Calculated properties

compound, symmetry, expt., method, result
Ba3LiO21Ta3Zr5, Cmc2_1, -, r²SCAN, "computed smallest direct band-gap energy E_g,dir 3.71 eV"
LiAlSi2O6, C2/c, -, HSE, "computed smallest direct band-gap energy E_g,dir 7.64 eV"
MgCdO2, R-3m, -, HSE, "computed smallest direct band-gap energy E_g,dir 3.44 eV; calculated density 6.27 g/cm^3; energy above the convex hull of competing phases 60 meV per atom"
Li2ZnSiSe4, I-42m, -, HSE, "computed smallest direct band-gap energy E_g,dir 3.00 eV"
Ag2MnSnS4, I-4, Ag2MnSnS4 (monoclinic): band gap 2.0 eV, HSE, "computed smallest direct band-gap energy E_g,dir 1.80 eV; computed band gap with SOC 1.79 eV"
AgAlHg2Te4, I-4, -, r²SCAN, "computed smallest direct band-gap energy E_g,dir 0.46 eV"
Sr4As2O, I4/mmm, -, r²SCAN, "computed smallest direct band-gap energy E_g,dir 1.62 eV"
IrO6Sc2, P321, -, r²SCAN, "computed smallest direct band-gap energy E_g,dir 0.94 eV"